First-principles data

1. bare m-HfO₂(-111) surface, C atom (in C5H7O2; bonded to 3 H and C; one of 2 alike) of reacted acetylacetone (enol) (split into C5H7O2 (on Hf) and H (on O)), coverage 0.76 × 10¹⁴ cm⁻²: HSE06 ΔSCF on r²SCAN+rVV10 geometries (remark: not checked against measurements; other products may be lower) shift in carbon 1s binding energy from that of carbon bonded to 3 H and one C and lying 1.50 Å from its heavy neighbour in gaseous acetylacetone (Hacac) -0.64 eV
2. OH-terminated α-cristobalite SiO₂(101) bearing 4.9 single Si–OH groups per square nanometer, C atom (in a molecule with no bond to the surface; bonded to 2 H and 2 C; C-C 1.49 to 1.52 Å) of intact adsorbed butanal, coverage 0.61 × 10¹⁴ cm⁻²: HSE06 ΔSCF on r²SCAN+rVV10 geometries (remark: not checked against measurements; at best metastable, as a reacted form is lower) core-level C 1s binding-energy shift (relative to C bonded to 2 H and 2 C in gaseous butanal, 1.50 and 1.52 Å from its heavy neighbours) 0.10 eV
3. 4H-SiC in P63mc, In on Si's site, 4H polytype, charge -1, on the Si site with 4 C at 1.89 to 1.90 Å, atom: C with 3 Si at 1.83 Å and 1 In at 2.12 Å, 2.1 Å from the defect: HSE06 ΔSCF on r²SCAN geometries (remark: such values missed their lab check) C 1s binding energy shift with respect to the corresponding site in the pristine bulk -1.07 eV, C 1s core-level binding energy shift relative to the average over C sites in the perfect crystal -1.04 eV
4. amorphous Al₂O₃ surface at a coverage of 7.2 OH per nm², C atom (in C8H25MoN4; bonded to 3 H and N; one of 8 alike) of reacted Mo(NMe2)4 (turned into C8H25MoN4 (with H from the slab, on O)), coverage 0.90 × 10¹⁴ cm⁻²: r²SCAN ΔSCF on r²SCAN+rVV10 geometries (remark: not checked against measurements; one small patch, and a learned potential made the glass; the surface is metastable, as it has a lower form; other products may be lower) core-level C 1s binding-energy shift (relative to C bonded to 3 H and N in gaseous Mo(NMe2)4) 0.67 eV, initial-state part of the C 1s shift (relative to C bonded to 3 H and N in gaseous Mo(NMe2)4) 1.31 eV, final-state (screening) part of the C 1s shift (relative to C bonded to 3 H and N in gaseous Mo(NMe2)4) -0.64 eV
5. ruthenium (0001) bearing a complete H adlayer in the fcc positions, C atom (in C9H24NO3Si, which has no bond to the surface; bonded to 2 H and 2 C) of reacted (3-aminopropyl)triethoxysilane (turned into C9H24NO3Si (with H from the slab, with no bond to the surface)), coverage 0.63 × 10¹⁴ cm⁻²: RPBE ΔSCF on r²SCAN+rVV10 geometries (remark: not checked against measurements; other products may be lower; the hole is probably overscreened in this small cell) core-level C 1s binding-energy shift (relative to C bonded to 2 H and 2 C in gaseous APTES, after adding the adsorbate-free surface's work function) 0.90 eV
6. Si(100)-(2×1), with one OH and one H on each dimer, and every OH on the same side of the row, C atom (in C3H6O2; bonded to 2 O and C, and to Si of the surface) of reacted EtCOOH (inserted into a surface Si-Si bond), coverage 0.85 per nm²: PBEsol ΔSCF on r²SCAN+rVV10 geometries (remark: not checked against measurements; other products may be lower) core-level C 1s binding-energy shift (relative to C bonded to 2 O and C in gaseous EtCOOH) -3.14 eV
7. pristine Mo(110), C atom (in CO; bonded to O, and to 3 Mo of the surface) of reacted tricarbonyl(2,3-dimethylbutadiene)ruthenium (split into C8H10O2Ru (on Mo) and CO (on Mo)), coverage 0.89 × 10¹⁴ cm⁻²: RPBE ΔSCF on r²SCAN+rVV10 geometries (remark: not checked against measurements; other products may be lower) C 1s core-level shift (CLS), vacuum-referenced by adding the adsorbate-free surface's work function, from the C with bonded neighbors O and Ru in gaseous Ru(dmbd)(CO)₃ -3.44 eV